First-principles data

a free-standing (210) film of 4 cation layers cut from brookite (Pbca) TiO2 (indexed on a 9.2 × 5.4 × 5.1 Å cell, with 7 H2O taken up on each face per 73 Å² cell) was studied in PBEsol on r²SCAN+rVV10 geometries (remark: not checked against measurements; these methods wrongly put other TiO2 phases below rutile), where its energy with respect to bulk rutile (P42/mnm) and gas-phase H2O at 0 K equals -236.2 meV per cation and its E_rel of the parent bulk (ref. bulk rutile, P42/mnm) equals -41.9 meV per cation.